Calculated properties

Formula  Space group  Theory  Result
Ca2Rh3  Cmce  DFT (r2SCAN)  number of electrons in occupied 4d states per Rh atom 8.5; barycentre of the filled part of the Rh 4d band referenced to the Fermi energy -2.22 eV
CaCu₂P₂  I4/mmm  DFT (r2SCAN)  λ_dip (reflectance) 440 nm; dip reflectivity R_dip 41 %
Cr₂AsP  Pmmn  DFT (r2SCAN)  enthalpy of formation -0.5 eV per atom
SrRu2Ge2B  P4/mmm  DFT (r2SCAN)  ε′(633 nm) 3.3; imaginary part of the relative permittivity at 633 nm 14